Computed values

Rh (space group Fm-3m), decohesion at a (111) layer of ruthenium atoms substituting for rhodium, Ru coverage 4.0 atoms nm⁻² or 1 per 4 primitive 1×1 cells, no net cell charge, cleavage through a 2.19 Å interlayer gap / r2SCAN meta-GGA (remark: may be of another magnetic state; r2SCAN probably overstates the clean faces' magnetism) / energy per unit area to pull the two half-crystals rigidly apart by 0.25 Å: 0.466 J m-2 / energy per unit area to pull the two half-crystals rigidly apart by 0.45 Å: 1.151 J m-2 / energy per unit area to pull the two half-crystals rigidly apart by 0.65 Å: 1.857 J m-2 / energy per unit area to pull the two half-crystals rigidly apart by 0.9 Å: 2.630 J m-2 / energy per unit area to pull the two half-crystals rigidly apart by 1.4 Å: 3.703 J m-2 / energy per unit area to pull the two half-crystals rigidly apart by 2.2 Å: 4.458 J m-2
GaSe (space group P63/mmc), cleavage on the (0001) plane, β-GaS-type structure, cut between atomic planes 3.31 Å apart, with Se outermost on both sides / r2SCAN+rVV10 / energy per unit area to pull the two half-crystals rigidly apart by 1.4 Å: 0.125 J m-2 / energy per unit area to pull the two half-crystals rigidly apart by 1.9 Å: 0.159 J m-2 / energy per unit area to pull the two half-crystals rigidly apart by 2.6 Å: 0.189 J m-2 / energy per unit area to pull the two half-crystals rigidly apart by 3.6 Å: 0.213 J m-2 / energy per unit area to pull the two halves far apart without relaxation: 0.243 J m-2
NiSi (space group Pnma), mode I cleavage on (110), MnP type, b < a < c, corrugated cleavage with the two halves interlocking by 0.40 Å, Si-terminated on both sides / r2SCAN meta-GGA (remark: this cut was chosen for its relaxed work, and a flat one may break fewer bonds) / energy per unit area to pull the two half-crystals rigidly apart by 1.4 Å: 3.223 J m-2 / energy per unit area to pull the two half-crystals rigidly apart by 1.9 Å: 3.900 J m-2 / energy per unit area to pull the two half-crystals rigidly apart by 2.6 Å: 4.340 J m-2 / energy per unit area to pull the two half-crystals rigidly apart by 3.6 Å: 4.570 J m-2 / energy per unit area to pull the two halves far apart without relaxation: 4.670 J m-2
IrSi (space group Pnma), mode I cleavage on (010), MnP-type, b < a < c, cleaved between atomic layers 1.63 Å apart, both faces terminated by Ir and Si / r2SCAN meta-GGA (remark: r2SCAN probably overstates the clean faces' magnetism) / energy per unit area to pull the two half-crystals rigidly apart by 0.15 Å: 0.103 J m-2 / energy per unit area to pull the two half-crystals rigidly apart by 0.3 Å: 0.364 J m-2 / energy per unit area to pull the two half-crystals rigidly apart by 0.45 Å: 0.730 J m-2 / energy per unit area to pull the two half-crystals rigidly apart by 0.6 Å: 1.156 J m-2 / energy per unit area to pull the two half-crystals rigidly apart by 0.7 Å: 1.454 J m-2 / energy per unit area to pull the two half-crystals rigidly apart by 0.8 Å: 1.753 J m-2
Bi (space group R-3m), mode I cleavage on (11-20), structure type A7, atomic plane spacing at the cut: 2.27 Å / r2SCAN meta-GGA / energy per unit area to pull the two half-crystals rigidly apart by 1.05 Å: 0.653 J m-2 / energy per unit area to pull the two half-crystals rigidly apart by 1.4 Å: 0.876 J m-2 / energy per unit area to pull the two half-crystals rigidly apart by 1.9 Å: 1.089 J m-2 / energy per unit area to pull the two half-crystals rigidly apart by 2.6 Å: 1.232 J m-2 / energy per unit area to pull the two half-crystals rigidly apart by 3.6 Å: 1.292 J m-2 / energy per unit area to pull the two halves far apart without relaxation: 1.310 J m-2
CoSi2 (space group Fm-3m), decohesion at a (111) layer of carbon atoms substituting for silicon, fluorite (C1) structure, 2.05 C atoms/nm², i.e. 1 per 4 primitive cells of the cleavage plane, no net charge in the cell, fracture between atomic planes separated by 1.53 Å, both surfaces terminated by Si / r2SCAN meta-GGA (remark: r2SCAN probably overstates the clean faces' magnetism) / energy per unit area to pull the two halves far apart without relaxation: 3.573 J m-2